1. Fe5O7 (Cm): r2SCAN+U shifted to the HSE06 gap n(0) 2.56, electronic dielectric constant 6.57, 589 nm refractive index 2.48, Δn(λ → ∞) 0.168, double refraction for 589 nm light 0.988, E$_{onset}$ (direct absorption, α = 1/μm) 1.45 eV
2. KBS$_4$O$_{14}$ (Cc): r2SCAN shifted to the HSE06 gap n(0) 1.53, electronic dielectric constant 2.34, 589 nm refractive index 1.54, Δn(λ → ∞) 0.014, double refraction for 589 nm light 0.015, V-number 80
3. Na$_3$MnCr$_3$S$_8$ (sodium manganese chromium sulfide) (R$\bar{3}$m): r2SCAN shifted to the HSE06 gap n(0) 2.77, electronic dielectric constant 7.68, 589 nm refractive index 3.12, Δn(λ → ∞) 0.419, double refraction for 589 nm light 0.618, E$_{onset}$ (direct absorption, α = 1/μm) 1.45 eV
4. Bi6O5F8 (P1): r2SCAN shifted to the HSE06 gap+SOC n(0) 2.12, electronic dielectric constant 4.52, 589 nm refractive index 2.20, Δn(λ → ∞) 0.089, double refraction for 589 nm light 0.104, V-number 21
5. C$_{30}$H$_{36}$N$_2$O$_2$ (P$\bar{1}$): r2SCAN+rVV10 shifted to the HSE06 gap n(0) 1.79, electronic dielectric constant 3.20, 589 nm refractive index 1.85, Δn(λ → ∞) 0.399, double refraction for 589 nm light 0.491, V-number 15
6. Sr$_3$AcFe$_2$O$_8$ (strontium actinium iron oxide) (Amm2): r2SCAN+U shifted to the HSE06 gap n(0) 2.96, electronic dielectric constant 8.79, 589 nm refractive index 1.99, Δn(λ → ∞) 0.990, double refraction for 589 nm light 1.041, E$_{onset}$ (direct absorption, α = 1/μm) 0.96 eV
7. Cs$_4$ThO$_4$ (cesium thorium oxide) (C2/m): r2SCAN+rVV10 shifted to the HSE06 gap n(0) 1.92, electronic dielectric constant 3.70, 589 nm refractive index 1.98, Δn(λ → ∞) 0.040, double refraction for 589 nm light 0.050, V-number 21
8. C$_{16}$H$_{15}$F$_3$N$_2$S (P$\bar{1}$): r2SCAN+rVV10 shifted to the HSE06 gap n(0) 1.77, electronic dielectric constant 3.15, 589 nm refractive index 1.82, Δn(λ → ∞) 0.321, double refraction for 589 nm light 0.373, V-number 20
9. K$_2$CdF$_4$ (potassium cadmium fluoride) (Pbam): r2SCAN shifted to the HSE06 gap n(0) 1.45, electronic dielectric constant 2.09, 589 nm refractive index 1.45, Δn(λ → ∞) 0.012, double refraction for 589 nm light 0.013, V-number 80
10. V$_3$O$_5$F (P2/m): r2SCAN+U shifted to the HSE06 gap n(0) 2.88, electronic dielectric constant 8.31, 589 nm refractive index 2.64, Δn(λ → ∞) 0.617, double refraction for 589 nm light 0.569, E$_{onset}$ (direct absorption, α = 1/μm) 1.59 eV
11. Na$_2$SrNpCl$_8$ (sodium strontium neptunium chloride) (P2/m): r2SCAN+rVV10 shifted to the HSE06 gap n(0) 1.70, electronic dielectric constant 2.90, 589 nm refractive index 1.74, Δn(λ → ∞) 0.038, double refraction for 589 nm light 0.040, V-number 25
12. CsCrO3Cl (Pnma): r2SCAN shifted to the HSE06 gap n(0) 1.83, electronic dielectric constant 3.34, 589 nm refractive index 1.88, Δn(λ → ∞) 0.085, double refraction for 589 nm light 0.093, V-number 23
13. triclinic BiTaO$_4$: r2SCAN shifted to the HSE06 gap n(0) 2.28, electronic dielectric constant 5.22, 589 nm refractive index 2.36, Δn(λ → ∞) 0.073, double refraction for 589 nm light 0.080, V-number 24
14. C12H10B2N2O2 (P21/c): r2SCAN+rVV10 shifted to the HSE06 gap n(0) 1.84, electronic dielectric constant 3.39, 589 nm refractive index 1.91, Δn(λ → ∞) 0.251, double refraction for 589 nm light 0.296, V-number 16
15. NpH$_2$Cl$_8$ (C2/m): r2SCAN+rVV10 shifted to the HSE06 gap n(0) 1.99, electronic dielectric constant 3.96, 589 nm refractive index 2.20, Δn(λ → ∞) 0.047, double refraction for 589 nm light 0.073, E$_{onset}$ (direct absorption, α = 1/μm) 2.51 eV
16. UMgRa2O6 (Fm-3m, #225): r2SCAN shifted to the HSE06 gap n(0) 2.01, electronic dielectric constant 4.02, 589 nm refractive index 2.05, V-number 33, E$_{onset}$ (direct absorption, α = 1/μm) 3.94 eV, calculated onset–gap separation (E$_{onset}$ − E$_{gap}$) 0.11 eV